First-principles data

[hybrid DFT (HSE06)] Bi2TeS2 (space group C2/m): computed band gap = 0.8 eV
[hybrid DFT (HSE06)] ordered In₀.₅Al₀.₅Se (space group #187): computed least direct gap = 2.01 eV